Calculated properties

1. a shorted capacitor of wurtzite AlN (0001) between Pt(111) electrodes, 8 cation planes thick, fcc Pt strained to fit the film, abrupt single-domain model, with 2/3 N added for each outermost cation at its top interface, polarized away from the top interface, planes counted from the interface that the polarization points away from: r2SCAN+rVV10 (remark: not checked against measurements; an electrode reconstructed) Bader charge averaged over the cations in cation plane 1 2.38 e, Bader charge averaged over the cations in cation plane 2 2.40 e, Bader charge averaged over the cations in cation plane 3 2.40 e, Bader charge averaged over the cations in cation plane 4 2.40 e, Bader charge averaged over the cations in cation plane 5 2.40 e, Bader charge averaged over the cations in cation plane 6 2.40 e